{"formula": "Ca2Ti3O8", "sg": "C2/m", "xc": "r2SCAN", "electronic permittivity behind the polarons": 4.45, "static permittivity behind the polarons": 44.1, "mean energy of the longitudinal polar phonons [meV]": 76}